Simulation summary

bare Cu(111), trimethylaluminium adsorbed on a full inhibitor layer of butanethiol (bound by BuSH → C4H9S* + ½ H2; 6.1 per nm²), less one molecule per cell,, 1.48 nm² cell
functional: transition-state theory on r²SCAN+rVV10
remark: not checked against measurements; with estimated vibrations
Arrhenius E_des for intact molecular desorption at 250 °C: 0.52 eV
log10 of the prefactor of molecular desorption in s⁻¹ at 250 °C: 17.4
lg(k_des/s⁻¹), molecular desorption, T = 150 °C: 11.2
lg(k_des/s⁻¹), molecular desorption, T = 250 °C: 12.4

bare Ru(0001), TaCl5 adsorbed on a full inhibitor layer of aniline (bound by aniline → C6H6N* + ½ H2; 1.9 per nm²), 1.57 nm² cell
functional: transition-state theory on rev-vdW-DF2//r²SCAN+rVV10
remark: not checked against measurements; the inhibitors move aside, over an unknown barrier; with estimated vibrations
Arrhenius E_des for intact molecular desorption at 400 °C: 2.13 eV
lg(k_des/s⁻¹), molecular desorption, T = 250 °C: -2.5
lg(k_des/s⁻¹), molecular desorption, T = 400 °C: 2.1
lg(k_des/s⁻¹), molecular desorption, T = 550 °C: 5.0

clean (110) surface of tungsten, tetrakis(dimethylamido)hafnium adsorbed on a full inhibitor layer of 2,2,6,6-tetramethyl-3,5-heptanedione (enol) (bound by Hthd → C11H19O2* + ½ H2; 1.3 per nm²), in-plane cell area 1.48 nm²
functional: transition-state theory on optB88-vdW//r²SCAN+rVV10
remark: not checked against measurements; with estimated vibrations
Arrhenius E_des for intact molecular desorption at 250 °C: 0.97 eV
lg(k_des/s⁻¹), molecular desorption, T = 150 °C: 7.5
lg(k_des/s⁻¹), molecular desorption, T = 250 °C: 9.7
lg(k_des/s⁻¹), molecular desorption, T = 350 °C: 11.2

amorphous Si₃N₄ film surface with NH₂ and NH site densities of 4.3 and 4.3 nm⁻², respectively, WCl5 adsorbed on a full inhibitor layer of acetic acid (bound by AcOH + NH2* → C2H3O2* + NH3; 4.3 per nm²), less one molecule per cell,, in-plane cell area 1.16 nm²
functional: transition-state theory on r²SCAN+rVV10
remark: not checked against measurements; one patch of a glass that a learned potential made; the slab has a lower form; with estimated vibrations
Arrhenius E_des for intact molecular desorption at 400 °C: 1.32 eV
log10 of the prefactor of molecular desorption in s⁻¹ at 400 °C: 18.1
lg(k_des/s⁻¹), molecular desorption, T = 250 °C: 5.4
lg(k_des/s⁻¹), molecular desorption, T = 400 °C: 8.2
lg(k_des/s⁻¹), molecular desorption, T = 550 °C: 10.0

bare amorphous Al2O3, tetrakis(ethylmethylamido)hafnium adsorbed, 1.11 nm² cell
functional: transition-state theory on HSE06-D3(BJ)//r²SCAN+rVV10
remark: not checked against measurements; crowded by its periodic images; includes a rearrangement of the surface; one patch of a glass that a learned potential made
Arrhenius E_des for intact molecular desorption at 250 °C: 4.47 eV
lg(k_des/s⁻¹), molecular desorption, T = 150 °C: -28.9
lg(k_des/s⁻¹), molecular desorption, T = 250 °C: -18.7
lg(k_des/s⁻¹), molecular desorption, T = 350 °C: -11.8
lg(k_des/s⁻¹), molecular desorption, T = 450 °C: -6.8

a-SiO₂ with an OH site density of 4.1 sites/nm², tetraisopropoxohafnium adsorbed on a full inhibitor layer of bis(dimethylamino)dimethylsilane (bound by SiMe2(NMe2)2 + H* → SiC4H12N* + C2H7N; 2.1 per nm²), less one molecule per cell,, in-plane cell area 1.45 nm²
functional: transition-state theory on ωB97M-V//r²SCAN+rVV10
remark: not checked against measurements; crowded by its periodic images; one patch of a glass that a learned potential made; the reference layer relaxed to a lower form; the slab has a lower form; with estimated vibrations
Arrhenius E_des for intact molecular desorption at 250 °C: 1.21 eV
lg(k_des/s⁻¹), molecular desorption, T = 150 °C: 5.5
lg(k_des/s⁻¹), molecular desorption, T = 250 °C: 8.2
lg(k_des/s⁻¹), molecular desorption, T = 350 °C: 10.1

Si(100)-(2×1), with one H on each dimer atom, bis(cyclopentadienyl)ruthenium adsorbed, 1.18 nm² cell
functional: transition-state theory on HSE06-D3(BJ)//r²SCAN+rVV10
remark: not checked against measurements
Arrhenius E_des for intact molecular desorption at 250 °C: 0.57 eV
lg(k_des/s⁻¹), molecular desorption, T = 150 °C: 9.4
lg(k_des/s⁻¹), molecular desorption, T = 250 °C: 10.8
lg(k_des/s⁻¹), molecular desorption, T = 350 °C: 11.6
lg(k_des/s⁻¹), molecular desorption, T = 450 °C: 12.2

a-TiO₂ with an OH site density of 4.1 sites/nm², bis(ethylcyclopentadienyl)ruthenium adsorbed on a full inhibitor layer of ethanol (bound by EtOH + OH* → C2H5O* + H2O; 4.1 per nm²), in-plane cell area 1.46 nm²
functional: transition-state theory on r²SCAN+rVV10
remark: not checked against measurements; one patch of a glass that a learned potential made; with estimated vibrations
Arrhenius E_des for intact molecular desorption at 250 °C: 0.64 eV
log10 of the prefactor of molecular desorption in s⁻¹ at 250 °C: 18.2
lg(k_des/s⁻¹), molecular desorption, T = 150 °C: 10.6
lg(k_des/s⁻¹), molecular desorption, T = 250 °C: 12.1
lg(k_des/s⁻¹), molecular desorption, T = 350 °C: 13.1

bare (100) face of TiN, MoOCl4 adsorbed on a full inhibitor layer of butylphosphonic acid (bound by BuPO3H2 → PC4H10O3* + ½ H2; 5.6 per nm²), less one molecule per cell,, in-plane cell area 1.78 nm²
functional: transition-state theory on r²SCAN+rVV10
remark: not checked against measurements; each molecule is taken to wait as the bound ion; the adsorbed precursor is ionized, so this holds only at about one per cell; with estimated vibrations
Arrhenius E_des for intact molecular desorption at 400 °C: 1.81 eV
log10 of the prefactor of molecular desorption in s⁻¹ at 400 °C: 16.6
lg(k_des/s⁻¹), molecular desorption, T = 250 °C: -0.9
lg(k_des/s⁻¹), molecular desorption, T = 400 °C: 3.0
lg(k_des/s⁻¹), molecular desorption, T = 550 °C: 5.5

amorphous HfO2 with 6.7 OH per nm², HfCl4 adsorbed, 1.19 nm² cell
functional: transition-state theory on rev-vdW-DF2//r²SCAN+rVV10
remark: not checked against measurements; one patch of a glass that a learned potential made
Arrhenius E_des for intact molecular desorption at 250 °C: 2.25 eV
lg(k_des/s⁻¹), molecular desorption, T = 150 °C: -9.2
lg(k_des/s⁻¹), molecular desorption, T = 250 °C: -4.1
lg(k_des/s⁻¹), molecular desorption, T = 350 °C: -0.6
lg(k_des/s⁻¹), molecular desorption, T = 450 °C: 1.8

wurtzite CoO(0001) with 5.7 bridging OH per nm² (a model of cobalt's native oxide), 3-hexyne adsorbed, 1.40 nm² cell
functional: transition-state theory on rev-vdW-DF2//r²SCAN+rVV10
remark: not checked against measurements; this method nearly closes the oxide's gap
Arrhenius E_des for intact molecular desorption at 250 °C: 0.45 eV
lg(k_des/s⁻¹), molecular desorption, T = 150 °C: 11.5
lg(k_des/s⁻¹), molecular desorption, T = 250 °C: 12.5

bare Mo(110), bis(cyclopentadienyl)dihydridomolybdenum adsorbed on a full inhibitor layer of bis(dimethylamino)dimethylsilane (bound by SiMe2(NMe2)2 → SiC6H17N2* + ½ H2; 2.0 per nm²), less one molecule per cell,, 1.54 nm² cell
functional: transition-state theory on rev-vdW-DF2//r²SCAN+rVV10
remark: not checked against measurements; with estimated vibrations
Arrhenius E_des for intact molecular desorption at 250 °C: 2.13 eV
lg(k_des/s⁻¹), molecular desorption, T = 150 °C: -6.9
lg(k_des/s⁻¹), molecular desorption, T = 250 °C: -2.0
lg(k_des/s⁻¹), molecular desorption, T = 350 °C: 1.3